Compound & Symmetry & Method & Remark & Net magnetic moment [μB/atom] \\
\hline
A15 V$_{3}$Ga & - & LAK & in its own antiferromagnetic order & 0.0 \\
CeOs$_{4}$P$_{12}$ & Im$\bar{3}$ & rVV10 & - & 0.0 \\